Simulation summary

formula; symmetry; system; method; remark; oxygen-17 hyperfine interaction tensor eigenvalue closest to zero [MHz]; intermediate-magnitude principal value of the ¹⁷O hyperfine tensor [MHz]; ¹⁷O principal hyperfine coupling constant (largest in magnitude) [MHz]; core spin-polarisation contribution to A_iso(¹⁷O) [MHz]
alpha-Al2O3; -; Co substituting for Al, charge -1, spin 3/2, about C3 symmetry, nucleus: O with 3 Al at 1.81 to 1.92 Å and 1 Co at 1.97 Å, 1.97 Å from the atom with the most spin, mean of 3 alike; DFT-HSE06; -; -9.82; -11.0; -19.2; 1.93
monoclinic ZrO2; P21/c; defect pair of Y substituting for Zr and Hf substituting for Zr, charge +1, spin 1, about C1 symmetry, nucleus: O with 3 Zr at 2.07 to 2.17 Å, 2.67 Å from the atom with the most spin; DFT-HSE06; -; 0.21; 0.30; -15.0; 4.26
monoclinic HfO2; P21/c; Zr on Hf's site next to interstitial Cu, charge 0, spin 1/2, about C1 symmetry, nucleus: O with 3 Hf at 2.10 to 2.29 Å, 1 Cu at 2.19 Å and 1 Zr at 2.24 Å, 2.24 Å from the atom with the most spin; DFT-HSE06; this charge is never the stable one; -30.6; -31.0; -60.8; 7.36